Calculated properties

Nb$_3$Ru$_5$Ni$_4$ in No. 47, -1% (100) biaxial strain by PET-MAD-S 1.6 (machine-learned potential) -> strain energy E$_s$ 2.825 meV atom⁻¹, average in-plane stress (tensile positive) -3.431 GPa
Rh$_2$NiAl$_4$ in No. 166, -3% (0001) biaxial strain by SevenNet-l3i5 (machine-learned potential) -> strain energy E$_s$ 17.46 meV atom⁻¹, average in-plane stress (tensile positive) -6.506 GPa
LiCu2AgZrSe4 in P-42m, +1.5% shear strain between [001] and [100] by PET-MAD-S 1.6 (machine-learned potential) -> strain energy E$_s$ 0.154 meV atom⁻¹, shear stress τ 0.182 GPa
Ca2Ir2Al in Immm, +1.5% uniaxial strain along [001] by MACE-MPA-0 (machine-learned potential) -> strain energy E$_s$ 1.600 meV atom⁻¹, σ (uniaxial, tension positive) 1.622 GPa
HfSiO$_4$ in No. 141, -1% (001) biaxial strain by MACE-MPA-0 (machine-learned potential) -> strain energy E$_s$ 2.792 meV atom⁻¹, average in-plane stress (tensile positive) -4.176 GPa
MnB$_4$ in No. 71, applied [001]–[100] shear of +4.5% by SevenNet-l3i5 (machine-learned potential) -> strain energy E$_s$ 7.549 meV atom⁻¹, shear stress τ 7.248 GPa
PbTi$_3$O$_7$ in No. 11, ε_[100] = -1%, uniaxial by GFN1-xTB (tight binding) -> strain energy E$_s$ 0.539 meV atom⁻¹, σ (uniaxial, tension positive) -1.641 GPa
wurtzite ZnPo, +3% (0001) biaxial strain by BLYP -> strain energy E$_s$ 11.60 meV atom⁻¹, average in-plane stress (tensile positive) 1.722 GPa
A15 V$_3$Pd, uniaxially strained by +1.5% along [111], zero transverse strain by MEAM (force field) -> strain energy E$_s$ 2.834 meV atom⁻¹, σ (uniaxial, tension positive) 4.179 GPa
Bi2GeO5 in Cmc21, +3% biaxial strain in the (001) plane, other dimensions held by MACE-MPA-0 (machine-learned potential) -> strain energy E$_s$ 12.13 meV atom⁻¹, average in-plane stress (tensile positive) 3.823 GPa
Ta$_2$Co$_2$Al in No. 127, -1.5% (001) biaxial strain by MS-B86bl (remark: doubtful) -> strain energy E$_s$ 4.821 meV atom⁻¹
CdHg$_3$Te$_4$ in No. 121, under biaxial strain of +2% in the (100) plane, other dimensions fixed by r2SCAN+rVV10 -> strain energy E$_s$ 7.452 meV atom⁻¹, average in-plane stress (tensile positive) 1.648 GPa
YbScRh$_2$Te$_2$ in No. 115, -0.5% (001) biaxial strain by PET-OMat-S (machine-learned potential) -> strain energy E$_s$ 0.617 meV atom⁻¹, average in-plane stress (tensile positive) -0.929 GPa
Ga$_4$SnSb$_2$Te in No. 42, +2.4% (001) biaxial strain by DFT-HSE06 -> strain energy E$_s$ 10.09 meV atom⁻¹, average in-plane stress (tensile positive) 1.927 GPa
NbAs2 in C2/m, -1.2% biaxial strain in the (001) plane by BEEF-vdW -> strain energy E$_s$ 4.830 meV atom⁻¹, average in-plane stress (tensile positive) -3.394 GPa
In$_2$Ga$_2$PSb$_3$ in No. 156, -1.6% (0001) biaxial strain by DFT-r2SCAN -> strain energy E$_s$ 5.418 meV atom⁻¹, average in-plane stress (tensile positive) -1.841 GPa